Computed values

Q: What does r2SCAN + T-matrix and Boltzmann transport give for an Y-for-C substitution (YC) in 4H-silicon carbide (4H crystal with 1E20 cm-3 defects of charge +3, Y shifted off the k-type C site as in a vacancy-interstitial complex, carrier-phonon scattering omitted, orientation-averaged) (remark: this method missed its lab check on dopants that give free carriers; the defect's scattering is probably a little low)?
A: The reduction in lattice thermal conductivity at 300 K is 71 % and the excess thermal resistivity at 300 K is 5.7 m K/kW.